First-principles data

## Pb3MgZnSn3S8 (space group No. 8)
DFT (PBEsol) results
mean distance from Mg to its 6 nearest neighbours: 2.654 Å
mean distance from Zn to its 6 nearest neighbours: 2.645 Å